Simulation summary

* Ga3 Ni1 Rh2 (P4/mmm): r2SCAN ρph(300 K) along the most conductive axis 20.31 μΩ cm, maximum-to-minimum directional resistivity ratio 1.35, ρph(77 K) from Ziman's formula with r2SCAN 4.29 μΩ cm, temperature coefficient of the phonon-limited resistivity at 300 K in r2SCAN 0.349 % per K, Drude relaxation time at 300 K (r2SCAN) 8.9 fs, unscreened plasma frequency ωp from the r²SCAN functional 4.97 eV
* Ca3 O6 Te1 (P21/c): r²SCAN+rVV10 magnetic moment per atom 0.00 μB/atom
* Al1 Ge3 Ti2 (Amm2): r2SCAN electron–phonon coupling constant times mean square phonon energy 142 meV², ω_log (r2SCAN, with any SOC correction) 22.5 meV
* Cd2Si2BiAs3 (C2): HSE06 computed min. direct gap 0.65 eV, volumetric mass density 5.70 g/cc, ΔE vs. competing phases 79 meV atom⁻¹
* Mg1 N5 Zr4 (I4/m): r²SCAN, with independent particles film k at 248 nm 0.86, film n at 248 nm 2.64
* Fe1 P4 Si4 (P1): r²SCAN+rVV10 bulk modulus B 123 GPa
* Ag1 In5 Te8 (P-42m): a fit to the RPA's screening (on r²SCAN's bands) inverse screening length 1.12 Å⁻¹
* Ga2 Si1 Te1 (I-42d): r2SCAN phononic thermal conductivity κph parallel to the crystallographic a axis at 300 K from the BTE at the r2SCAN level 12.24 W m-1 K-1, lattice contribution to the thermal conductivity along b at 300 K (Boltzmann transport, r2SCAN meta-GGA) 12.24 W m-1 K-1, κL,c(300 K) from DFT (r2SCAN) + phonon BTE 10.89 W m-1 K-1, mean free path above which phonons carry half of the heat at 300 K (Boltzmann transport, r²SCAN) 155.2 nm, isotope-pure κph at T = 300 K, averaged over directions (BTE, r2SCAN) 12.17 W m-1 K-1, Γ_4ph/Γ_total of heat-carrying phonons at 300 K (r2SCAN, BTE) 9.5 %